Simulation summary

We ran MACE-MPA-0 (machine-learned potential) on monoclinic PtCo2Pd5 (Pm) and found that its lowest Γ-point phonon frequency excluding acoustic modes (imaginary reported as negative) is 75.77 cm^-1.
We ran r2SCAN on monoclinic HfTi7N8 (P2/m) (-0.5% equibiaxial strain in (100)) and found that its atomic volume is 9.7 Å3/atom.